Computed values

Formula & Case & Method & Remark & +5/+1 trap level above the valence band edge of amorphous ZrO$_2$ [eV] \\
\hline
V_O–N complex near the a-ZrO$_2$/a-Al$_2$O$_3$ interface & z = 0.1 Å into amorphous Al$_2$O$_3$, with z = 0 at interface 1 & TASK & one site in one model; the defect moves or rebonds away from this site; an unsure charge correction; its depth differs with its charge; the same calculation in HSE06 missed its lab check & 1.12 \\